DFT results

Formula & Case & Functional & Remark & Result \\
\hline
an O vacancy near the interface of Al2O3 on GaN(0001) & 2.7 Å into the amorphous Al2O3 from interface 1, the Ga face, (0001), of GaN against Al2O3 & HSE06 & one site in one model; one charge is only metastable; includes a wider rearrangement of the stack; a nearby site is lower; a lower state of another sort isn't counted; a lower structure may be missing; this method missed its lab check & defect transition level (+2/0) above E$_V$ of GaN 3.45 eV \\
interstitial O near the interface of SiO$_2$ with GaN of either polarity & 5.1 Å into the GaN from interface 2, the N face, (000-1), of GaN against SiO2, bonded to 4 Ga at charge +2, bonded to 3 Ga at charge -2 & TASK & one site in one model; a metastable level in HSE06; the same calculation in HSE06 missed its lab check & defect transition level (0/-1) above E$_V$ of GaN 2.87 eV; defect transition level (-1/-2) above E$_V$ of GaN 1.67 eV \\